Computed values

Calculations on the mean spectrum of 8 random O atoms in am-InGaZnO4 (defect-free, quenched sample 8, 1 eV broadening, energy scale calibrated to ZnO's measured peak) with r2SCAN with half a core hole (remark: such values missed their lab check; a learned potential made the glass) yield an onset energy of the oxygen K-edge NEXAFS spectrum at the 0.25 Mb level of 532.07 eV, a normalized first moment of the O K-edge XAS spectrum over 528–548 eV of 539.05 eV and an O K-edge absorption peak energy (single peak) of 535.8 eV.